DFT results

At the EV93 level, a tungsten-on-hafnium substitution (W(Hf)) (site 1 of 3) in Hf3N4V [R-3m, No. 166] (dopant: W, 5.56%) shows a density of states within about 0.4 eV of the Fermi energy of 0.409 states/eV per atom.
At the optB88-vdW level, a phosphorus-on-carbon substitution (PC) (next to 3 Nb, 1 Ta and 2 Ti) in C6Nb4TaTi [P1, No. 1] (on 1 of 18 sublattice sites) shows a density of states within about 0.4 eV of the Fermi energy of 0.346 states/eV per atom.
At the r²SCAN level, a neutral Be vacancy (site 2 of 3) in Be12Pd [I4/mmm] (52-atom cell) shows a density of states within about 0.4 eV of the Fermi energy of 0.147 states/eV per atom.
At the MS2 level, a magnesium-on-aluminum substitution (MgAl) in purple plague (AuAl2) [Fm-3m, No. 225] (dopant: Mg, 12.5%) (remark: doubtful) shows a density of states within about 0.4 eV of the Fermi energy of 0.369 states/eV per atom.
According to N12, a tantalum-on-yttrium substitution (TaY) in HfSc4Y [Amm2, No. 38] (on 1 of 6 sublattice sites) has a density of states within about 0.4 eV of the Fermi energy of 1.531 states/eV per atom.
At the HSE level, Hf2Mo3N6Zr [P-62m, No. 189] shows a density of states within about 0.4 eV of the Fermi energy of 0.166 states/eV per atom.
According to MS-B86bl, Al5Cr2Hf [C2/m, No. 12] has a density of states within about 0.4 eV of the Fermi energy of 0.606 states/eV per atom.
According to HSE, a lithium-on-niobium substitution (LiNb) in Au2Nb [P6/mmm, No. 191] (on 1 of 9 sublattice sites) has a density of states within about 0.4 eV of the Fermi energy of 0.310 states/eV per atom.
At the optB88-vdW level, SrIrCoO6 [P312] shows a density of states within about 0.4 eV of the Fermi energy of 0.697 states/eV per atom.
At the r2SCAN+SOC level, CInZr3 [Pm-3m, No. 221] shows a density of states within about 0.4 eV of the Fermi energy of 0.509 states/eV per atom.
At the TM level, Au5PdWZn [Fmm2, No. 42] shows a density of states within about 0.4 eV of the Fermi energy of 0.607 states/eV per atom.
At the r²SCAN level, neutral antisite nickel on the lanthanum sublattice (NiLa) (7-fold site) in La4Ni3Pb4 [R3, No. 146] (33 atoms/cell) shows a density of states within about 0.4 eV of the Fermi energy of 0.665 states/eV per atom.
At the MGGAC level, neutral antisite strontium on the lanthanum sublattice (SrLa) in Ca4LaSr2 [P3m1, No. 156] (28 atoms/cell) shows a density of states within about 0.4 eV of the Fermi energy of 1.124 states/eV per atom.
According to GFN1-xTB (tight binding), NbS7TeW3 [P3m1, No. 156] has a density of states within about 0.4 eV of the Fermi energy of 0.289 states/eV per atom.
According to SOGGA, a copper-on-nickel substitution (CuNi) in FeNi4Zr [F-43m, No. 216] (on 1 of 16 sublattice sites) has a density of states within about 0.4 eV of the Fermi energy of 1.137 states/eV per atom, a spin polarisation near the Fermi level of -58.61 %, a M_tot per cell of 14.53 Bohr magnetons and a maximum local spin moment of 2.798 Bohr magnetons.
According to r2SCAN+SOC, P substituting for Se (site 2 of 4) in Ta7Se12 [C2/m] (1 in 24) has a density of states within about 0.4 eV of the Fermi energy of 0.461 states/eV per atom.
According to r2SCAN-L, Au substituting for Pd (12-fold site) in Pd5InGe [P4/mmm] (1 in 20) has a density of states within about 0.4 eV of the Fermi energy of 0.296 states/eV per atom.
At the optPBE-vdW level, Cl12Sc7 [R-3, No. 148] shows a density of states within about 0.4 eV of the Fermi energy of 0.768 states/eV per atom.
According to HSE, a chlorine-on-nitrogen substitution (ClN) (site 4 of 4) in Hf5N6Ti [P2/m, No. 10] (on 1 of 12 sublattice sites) has a density of states within about 0.4 eV of the Fermi energy of 0.266 states/eV per atom.
According to GGA-PBEsol, a neutral vacancy on the calcium sublattice (VCa) in Ca3CoIn3Sn2 [P-62m, No. 189] (27 atoms/cell) has a density of states within about 0.4 eV of the Fermi energy of 0.557 states/eV per atom.
At the r²SCAN level, a manganese-on-iron substitution (MnFe) in τ4-Al3FeSi2 [Pbcn, No. 60] (on 1 of 4 sublattice sites) shows a density of states within about 0.4 eV of the Fermi energy of 0.266 states/eV per atom.
At the HSE level, Sn substituting for Ga in GaB4P5 [R3m] (1 in 4) shows a density of states within about 0.4 eV of the Fermi energy of 0.117 states/eV per atom.
At the rev-vdW-DF2 level, Hf4In2BN [P-3m1] shows a density of states within about 0.4 eV of the Fermi energy of 0.376 states/eV per atom.
At the r2SCAN+SOC level, a neutral Cu interstitial in Ag8Cu [P-3m1] (36-atom cell) shows a density of states within about 0.4 eV of the Fermi energy of 0.269 states/eV per atom.
At the r²SCAN level, Ba2Ge3Mg6 [P-62m, No. 189] shows a density of states within about 0.4 eV of the Fermi energy of 0.349 states/eV per atom.
At the HISS level, UFe3B2 [P6/mmm] shows a density of states within about 0.4 eV of the Fermi energy of 0.238 states/eV per atom.
At the r2SCAN+D3(BJ) level, Ga2La5 [C2/c, No. 15] shows a density of states within about 0.4 eV of the Fermi energy of 1.086 states/eV per atom.
At the r²SCAN level, Sc9Al3O2 [P-3m1] shows a density of states within about 0.4 eV of the Fermi energy of 0.847 states/eV per atom.
At the OFR2 level, a neutral vacancy on the zirconium sublattice (VZr) in MgPt2Zr2 [P4/mbm, No. 127] (30 atoms/cell) shows a density of states within about 0.4 eV of the Fermi energy of 0.717 states/eV per atom.
At the BEEF-vdW level, VNi2Ru2Si3 [P-4m2] shows a density of states within about 0.4 eV of the Fermi energy of 0.628 states/eV per atom.
According to rev-vdW-DF2, a cadmium-on-calcium substitution (CdCa) (3-fold site) in AuCa8Pt5 [I-4, No. 82] (on 1 of 16 sublattice sites) has a density of states within about 0.4 eV of the Fermi energy of 0.391 states/eV per atom.
At the BLYP level, IrPtSi4 [Fddd] shows a density of states within about 0.4 eV of the Fermi energy of 0.216 states/eV per atom.